First-principles data

PBEsol predicts that a dilute solid solution of manganese in hcp hafnium has a ΔH_sol(Mn on Hf site) of 0.90 eV, a solution energy of Mn on the Hf site at saturation of 1.26 eV and a relaxation volume of Mn on the Hf site of -8.2 Å³.